Within drift-diffusion with capture rates from HSE06-corrected PBE levels and PBE couplings, the Te defect in 1.5e14 cm⁻³ doped Si of thickness 3 µm is found to have a log10 of the dark current per unit area of -18.5 A/cm².